{"compound": "InAl₅PAs₅", "space_group": "P1", "system": "neutral vacant As site (Va(As)) (site 1 of 5), simulation box of 36 atoms", "method": "r2SCAN meta-GGA", "mean outward NN displacement Δr around the defect [Å]": -0.204, "maximum host-atom displacement [Å]": 0.739}
{"compound": "Sc₃Cu₄Si₂(10-10) slab", "space_group": "P-62m", "system": "5.5-Å-thick slab", "method": "HSE06 hybrid DFT", "calculated energy gap [eV]": 0.0}
{"compound": "Os₃O₆BrCl₅", "space_group": "Fmm2", "method": "r²SCAN+D3(BJ)", "enthalpy of mixing ΔH_mix from the I4/mmm end members OsO₂Cl₂ and OsO₂Br₂ [meV per atom]": -0.077}
{"compound": "MgCr5S8", "space_group": "I-4m2", "system": "neutral Cr vacancy (6-fold site), 28-atom cell", "method": "DFT (PBEsol)", "mean outward NN displacement Δr around the defect [Å]": 0.126, "maximum host-atom displacement [Å]": 0.224}
{"compound": "CrIr3", "space_group": "Pm-3m", "method": "DFT-LDA", "DOS within ~0.4 eV of E_F [states/eV per atom]": 0.813, "near-E_F spin polarization [%]": 34.92, "maximum atom-resolved spin moment [μ_B]": 1.490}
{"compound": "Lu3Sc3Ru4Al2", "space_group": "I4/mmm", "method": "DFT (PBEsol)", "E_form [eV/atom]": -0.5}
{"compound": "ordered AlAs₀.₂Sb₀.₈", "space_group": "I-4", "system": "neutral Al-on-Sb antisite (Al(Sb)), simulation box of 40 atoms", "method": "HSE06 hybrid DFT", "calculated widest gap in the density of states around E_F [eV]": 1.191}
{"compound": "V₈Au(101) slab", "space_group": "I4/mmm", "system": "11.6-Å-thick slab", "method": "r2SCAN meta-GGA", "DOS within ~0.2 eV of E_F [states/eV per atom]": 1.167}
{"compound": "RhAu₈(110) slab", "space_group": "I4/mmm", "system": "12.1-Å-thick slab", "method": "vdW-DF3-opt1", "calculated energy gap [eV]": 0.0}
{"compound": "Sn3Ge2Si7", "space_group": "Pm", "method": "WC", "calculated widest gap in the density of states around E_F [eV]": 0.238, "calculated HOMO-LUMO gap [eV]": 0.238}
{"compound": "alpha-SnO", "system": "Ge incorporated on the Sn sublattice (Ge(Sn)), 1/16 substitution", "method": "AM05", "remark": "doubtful: it includes the strain energy of another functional's geometry", "substitution energy E_sub [eV]": 0.4}
{"compound": "ordered AgZnIn₀.₅Ga₀.₅S₃", "space_group": "P1", "method": "DFT (PBEsol)", "m_h* (harmonic average over directions) [m_e]": 1.111}
{"compound": "Ba₃Ti₄O₉", "space_group": "R-3m", "system": "neutral vacant Ti site (Va(Ti)) (site 1 of 2), 32-atom cell, chemical potentials of the pure elements", "method": "r2SCAN meta-GGA", "E_f [eV]": 2.3}
{"compound": "ZnInF5", "space_group": "C2/c", "system": "neutral In-on-Zn antisite, 28-atom cell, from the pure elements", "method": "r²SCAN+D3(BJ)-ATM", "remark": "doubtful: it includes the strain energy of another functional's geometry", "E_f [eV]": 1.2}
{"compound": "In₃Te₄", "space_group": "R-3m", "system": "Sc incorporated on the In sublattice (Sc(In)) (site 1 of 2), doped with 8.33% scandium", "method": "r²SCAN+rVV10", "DOS within ~0.4 eV of E_F [states/eV per atom]": 0.278}
{"compound": "ordered In₀.₄Al₀.₆Sb", "space_group": "I-4m2", "system": "neutral Al-on-Sb antisite (Al(Sb)) (site 1 of 3), 30-atom cell, chemical potentials of the pure elements", "method": "BEEF-vdW", "remark": "doubtful: it includes the strain energy of another functional's geometry", "E_f [eV]": 2.3}
{"compound": "Hf₅C₃Si₂", "space_group": "C2/m", "system": "neutral vacant C site (Va(C)) (site 2 of 2), 30-atom cell, chemical potentials of the pure elements", "method": "PET-OMAD-S (machine-learned potential)", "E_f [eV]": 3.0}
{"compound": "Hf₂NbC₃", "space_group": "I4/mmm", "method": "DFT (PBEsol)", "min. optical phonon freq. at Γ (imag. as negative) [cm-1]": 138.5}
{"compound": "NaSrBi", "system": "(10-10)-oriented film, slab thickness of about 7 Å, indexed in the ordered cell, Sr atoms nearest the surface replaced with Ca", "method": "HSE06 hybrid DFT", "ionization potential (IP) [eV]": 3.7}
{"compound": "Ga₂Si₂O₇(010) slab", "space_group": "P2₁/c", "system": "4.7-Å-thick slab", "method": "GW (G0W0@r²SCAN)", "calculated energy gap [eV]": 6.1}
{"compound": "Ti₄Ni₂Al₅", "space_group": "P2/m", "method": "DFT (PBEsol)", "calculated energy gap [eV]": 0.0}
{"compound": "Ca₂Pd₂Cu(100) slab", "space_group": "Immm", "system": "4.2-Å-thick slab", "method": "HSE06 hybrid DFT", "remark": "doubtful: it includes the strain energy of another functional's geometry", "γ_surf [J/m2]": 1.0}
{"compound": "TaAu₅(010) slab", "space_group": "Amm2", "system": "7.0-Å-thick slab", "method": "HSE06 hybrid DFT", "workfunction [eV]": 4.8}
{"compound": "Ca₂Au₃Sn₂", "space_group": "C2/m", "method": "N12", "DOS within ~0.4 eV of E_F [states/eV per atom]": 0.335}